r²SCAN gives ZnHgKF$_{6}$ (P$\bar{3}$1c, #163) a plasma frequency of 0.42 eV, a Fermi-surface rms average of v$_{F}$ of 0.50 ×10⁵ m/s, a product of resistivity and mean free path of 164 ×10⁻¹⁶ Ω m², a minimum plasma frequency of 0.08 eV, a Drude plasma energy (maximum over directions) of 0.51 eV and a ρλ product along the best axis of 113 ×10⁻¹⁶ Ω m².
r²SCAN predicts that thorium disilicide (P6/mmm, #191) has a plasma frequency of 5.45 eV, a Fermi-surface rms average of v$_{F}$ of 7.50 ×10⁵ m/s, a product of resistivity and mean free path of 13.0 ×10⁻¹⁶ Ω m², a minimum plasma frequency of 4.34 eV, a Drude plasma energy (maximum over directions) of 5.93 eV and a ρλ product along the best axis of 11.4 ×10⁻¹⁶ Ω m².
r²SCAN predicts that BiTi$_{2}$Zr (Cmcm, #63) has a plasma frequency of 2.85 eV, a Fermi-surface rms average of v$_{F}$ of 3.58 ×10⁵ m/s, a product of resistivity and mean free path of 24.2 ×10⁻¹⁶ Ω m², a minimum plasma frequency of 1.21 eV, a Drude plasma energy (maximum over directions) of 3.41 eV and a ρλ product along the best axis of 17.5 ×10⁻¹⁶ Ω m².
r²SCAN gives ordered W$_{0.75}$Mo$_{0.25}$ (R$\bar{3}$m, #166) a plasma frequency of 7.60 eV, a Fermi-surface rms average of v$_{F}$ of 9.29 ×10⁵ m/s, a product of resistivity and mean free path of 8.35 ×10⁻¹⁶ Ω m², a minimum plasma frequency of 7.56 eV, a Drude plasma energy (maximum over directions) of 7.69 eV and a ρλ product along the best axis of 8.17 ×10⁻¹⁶ Ω m².
r²SCAN gives Sn$_{2}$AuZr (P4/nmm, #129) a plasma frequency of 4.14 eV, a Fermi-surface rms average of v$_{F}$ of 5.66 ×10⁵ m/s, a product of resistivity and mean free path of 17.1 ×10⁻¹⁶ Ω m², a minimum plasma frequency of 3.63 eV, a Drude plasma energy (maximum over directions) of 4.37 eV and a ρλ product along the best axis of 15.5 ×10⁻¹⁶ Ω m².
r²SCAN predicts that AlPd$_{9}$Ta$_{2}$ (P4/mmm, #123) has a plasma frequency of 2.58 eV, a Fermi-surface rms average of v$_{F}$ of 2.49 ×10⁵ m/s, a product of resistivity and mean free path of 21.7 ×10⁻¹⁶ Ω m², a minimum plasma frequency of 1.99 eV, a Drude plasma energy (maximum over directions) of 2.82 eV and a ρλ product along the best axis of 17.6 ×10⁻¹⁶ Ω m².
r²SCAN gives SnPt$_{8}$La$_{3}$ (R3m, #160) a plasma frequency of 2.68 eV, a Fermi-surface rms average of v$_{F}$ of 3.02 ×10⁵ m/s, a product of resistivity and mean free path of 22.7 ×10⁻¹⁶ Ω m², a minimum plasma frequency of 2.33 eV, a Drude plasma energy (maximum over directions) of 2.84 eV and a ρλ product along the best axis of 20.6 ×10⁻¹⁶ Ω m².
r²SCAN gives Rh6Ga5Al (Immm) a plasma frequency of 4.99 eV, a Fermi-surface rms average of v$_{F}$ of 6.68 ×10⁵ m/s, a product of resistivity and mean free path of 15.5 ×10⁻¹⁶ Ω m², a minimum plasma frequency of 4.89 eV, a Drude plasma energy (maximum over directions) of 5.10 eV and a ρλ product along the best axis of 14.8 ×10⁻¹⁶ Ω m².
r²SCAN gives SmCo9Si4 (samarium cobalt silicide) (I4/mcm, no. 140) a plasma frequency of 2.33 eV, a Fermi-surface rms average of v$_{F}$ of 2.80 ×10⁵ m/s, a product of resistivity and mean free path of 29.0 ×10⁻¹⁶ Ω m², a minimum plasma frequency of 2.25 eV, a Drude plasma energy (maximum over directions) of 2.48 eV and a ρλ product along the best axis of 25.9 ×10⁻¹⁶ Ω m².
r²SCAN gives MoSi2 (Pnma) a plasma frequency of 1.48 eV, a Fermi-surface rms average of v$_{F}$ of 4.06 ×10⁵ m/s, a product of resistivity and mean free path of 95.7 ×10⁻¹⁶ Ω m², a minimum plasma frequency of 1.37 eV, a Drude plasma energy (maximum over directions) of 1.66 eV and a ρλ product along the best axis of 84.3 ×10⁻¹⁶ Ω m².
r²SCAN predicts that Au$_{4}$Mg$_{2}$LaCa (P4/mmm, #123) has a plasma frequency of 5.49 eV, a Fermi-surface rms average of v$_{F}$ of 6.63 ×10⁵ m/s, a product of resistivity and mean free path of 11.9 ×10⁻¹⁶ Ω m², a minimum plasma frequency of 5.43 eV, a Drude plasma energy (maximum over directions) of 5.61 eV and a ρλ product along the best axis of 11.1 ×10⁻¹⁶ Ω m².
Experiment gives NbSe3 (P21/m) a plasma energy of 1.15 eV (along chain direction). r2SCAN+rVV10 gives niobium triselenide (P2$_{1}$/m, #11) a plasma frequency of 1.74 eV, a Fermi-surface rms average of v$_{F}$ of 3.91 ×10⁵ m/s, a product of resistivity and mean free path of 64.3 ×10⁻¹⁶ Ω m², a minimum plasma frequency of 0.48 eV, a Drude plasma energy (maximum over directions) of 2.84 eV and a ρλ product along the best axis of 24.5 ×10⁻¹⁶ Ω m².
r²SCAN gives Zn$_{4}$Cu$_{3}$Ir$_{2}$ (C2/m, #12) a plasma frequency of 5.17 eV, a Fermi-surface rms average of v$_{F}$ of 6.35 ×10⁵ m/s, a product of resistivity and mean free path of 13.0 ×10⁻¹⁶ Ω m², a minimum plasma frequency of 3.49 eV, a Drude plasma energy (maximum over directions) of 6.11 eV and a ρλ product along the best axis of 9.93 ×10⁻¹⁶ Ω m².
r²SCAN gives Al$_{2}$Ni$_{9}$Zr (P4/mmm, #123) a plasma frequency of 2.74 eV, a Fermi-surface rms average of v$_{F}$ of 2.33 ×10⁵ m/s, a product of resistivity and mean free path of 19.3 ×10⁻¹⁶ Ω m², a minimum plasma frequency of 2.27 eV, a Drude plasma energy (maximum over directions) of 2.95 eV and a ρλ product along the best axis of 16.1 ×10⁻¹⁶ Ω m².
r²SCAN gives AgMg$_{2}$Ca$_{3}$ (Cmmm, #65) a plasma frequency of 4.76 eV, a Fermi-surface rms average of v$_{F}$ of 5.63 ×10⁵ m/s, a product of resistivity and mean free path of 13.2 ×10⁻¹⁶ Ω m², a minimum plasma frequency of 4.39 eV, a Drude plasma energy (maximum over directions) of 4.95 eV and a ρλ product along the best axis of 12.4 ×10⁻¹⁶ Ω m².
r²SCAN gives SrAg3In9 (C2/m) a plasma frequency of 5.60 eV, a Fermi-surface rms average of v$_{F}$ of 8.92 ×10⁵ m/s, a product of resistivity and mean free path of 14.9 ×10⁻¹⁶ Ω m², a minimum plasma frequency of 4.74 eV, a Drude plasma energy (maximum over directions) of 6.57 eV and a ρλ product along the best axis of 11.6 ×10⁻¹⁶ Ω m².